Calculated properties

At the PET-OMAD-S (machine-learned potential) level, trigonal PdPtBiSn in P3m1 (periodic 1/1 multilayer) shows a bulk modulus B of 113 GPa.
According to PBE, GaInNAs in P3m1 has a crystallographic density Dx of 5.750 g/cm^3, a mean nearest-neighbour distance of 2.277 Å, a unit-cell parameter a of 3.713 Å, a unit-cell parameter c of 6.613 Å and a mean In NN distance of 2.187 Å.
At the LAK level, trigonal Cu2ScGaO4 in P-3m1 (periodic 1/1 multilayer) shows an electron band mass of 0.51 m_e.
At the HSEsol level, a nanosheet of SnS2 (stannic sulfide) (2L, θ = 0°, S aligned over a deeper S atom) shows an electron affinity (EA) of 5.1 eV.
At the PBEsol level, monoclinic BaSrO4 in C2/m (periodic 2/2 multilayer) shows a mean interatomic distance between strontium and its 8 nearest neighbouring atoms of 2.569 Å and a mean interatomic distance between barium and its 8 nearest neighbouring atoms of 2.673 Å.
At the PBEsol level, trigonal Mn2Cd2AsPI2 in P3m1 (periodic 1/1 multilayer) shows a magnetization M of 1.1 μB/atom.
At the LDA level, Li2AgBi in F-43m shows an electronic DOS in a window of about ±0.4 eV centered on the Fermi energy of 0.096 states/eV per atom.
According to PBEsol, ScGaO3 in R3c has an enthalpy of formation of -2.8 eV per atom.
According to PBE, trigonal NaBiTeSe in P3m1 (periodic 4/4 multilayer) has a volume of 39 A^3/atom.
At the PBEsol level, monoclinic Ta2ZrNbSi3Ge in Pm (periodic 2/2 multilayer) shows a crystallographic density Dx of 8.909 g/cm^3, a mean nearest-neighbour distance of 2.600 Å, a unit-cell parameter a of 7.747 Å, a b of 3.529 Å, a unit-cell parameter c of 9.585 Å and a ∠(a, c) of the conventional cell of 90.16 degrees.
At the PBE+D3 level, a nanosheet of Bi2SeTe2 shows an electron affinity (EA) of 4.4 eV.
According to PBE, hexagonal LuZr in P-6m2 (periodic 3/3 multilayer) has an electronic DOS in a window of about ±0.4 eV centered on the Fermi energy of 1.288 states/eV per atom.
According to CHGNet 0.3.0 (machine-learned potential), monoclinic SnGeSe2 in Cm has a volume of 26 A^3/atom.
According to GFN1-xTB (tight binding), CuPt-ordered GaAlAs2 in R3m has a volume of 23 A^3/atom.
At the SevenNet-l3i5 (machine-learned potential) level, triclinic ZrTiSi2N4O2 in P1 (periodic 1/1 multilayer) shows an arithmetic mean of the Voigt and Reuss shear moduli of 39.36 GPa, a Young's modulus E in the Hill approximation of 104.7 GPa, a maximum zone-centre phonon frequency ω_max of the modelled cell of 1008 cm⁻¹, an isotropic Poisson ratio (VRH) of 0.329, a longitudinal wave velocity of the polycrystalline aggregate of 7.006 km/s and an aggregate shear-wave velocity VS of 3.535 km/s.
At the Tersoff (force field) level, SiGe in I-4m2 (3 + 3 superlattice) shows a volume of 21 A^3/atom.
According to vdW-DF2, orthorhombic MnPtPdNi in Pmmm has a magnetization M of 1.2 μB/atom.
At the PBE level, orthorhombic Ni4PtGeSi2 in Pmm2 (periodic 2/2 multilayer) shows a volume of 12 A^3/atom.
At the PBE0@PBE level, a nanosheet of InGaSeTe (bilayer, parallel stacking, Se above a hollow site) shows a calculated band gap of 1.4 eV.
According to MS2, a nanosheet of GeSb2S4 has a calculated band gap of 0.2 eV.
At the PBEsol level, hexagonal HfZrCN in P-6m2 (periodic 2/2 multilayer) (remark: doubtful: it includes the strain energy of another functional's geometry) shows an enthalpy of formation of -1.3 eV per atom.
According to PBEsol+D3, tetragonal SiC3 in P-4m2 has an enthalpy of formation of 0.4 eV per atom.
According to PBE, triclinic Co2Ni2SiGe3 in P1 (periodic 2/2 multilayer) has a volume of 13 A^3/atom.
At the LDA level, a nanosheet of ZrSSe (2L, θ = 180°, S atop Zr) shows an interlayer binding energy Eb of the two sheets of 0.191 J/m2.
According to PBE, rhombohedral Mg2SeSO2 in R3m (periodic 1/1 multilayer) (remark: doubtful: it includes the strain energy of another functional's geometry) has an enthalpy of formation of -1.1 eV per atom.
According to PBEsol, Cu2PdSn in Pmn21 has an enthalpy of formation of -0.2 eV per atom.
At the MACE-MPA-0 (machine-learned potential) level, orthorhombic Mo4NiPtAg2 in Pmm2 (periodic 1/1 multilayer) shows an enthalpy of formation of 0.2 eV per atom.
According to r2SCAN+D3(BJ), orthorhombic SnPbCSi in Pmm2 (periodic 3/3 multilayer) (remark: doubtful: it includes the strain energy of another functional's geometry) has an enthalpy of formation of 0.9 eV per atom.
At the PBE level, trigonal ZnMnSeS in P3m1 (periodic 4/4 multilayer) shows a volume of 23 A^3/atom.
According to PBEsol, tetragonal Sr2Ca2As2O in I4/mmm (periodic 1/1 multilayer) has an electron band mass of 0.29 m_e.
According to r2SCAN+D3(BJ), trigonal Zn2TeSe in P3m1 has an electron band mass of 0.13 m_e.
According to PBE, orthorhombic InAlPSb in Pmm2 has a crystallographic density Dx of 4.373 g/cm^3, a mean nearest-neighbour distance of 2.550 Å, a unit-cell parameter a of 4.249 Å, a b of 4.324 Å, a unit-cell parameter c of 6.086 Å and a mean interatomic distance between phosphorus and its 4 nearest neighbouring atoms of 2.539 Å.